Simulation summary

Calculations on monoclinic Co$_4$PdPtNi$_8$ (space group P2/m, No. 10) with r²SCAN (remark: doubtful: it includes the strain energy of another functional's geometry) yield a mixing energy relative to Co$_2$PdNi$_4$ and Co$_2$PtNi$_4$ in the R$\bar{3}$m structure of -1.780 meV atom⁻¹.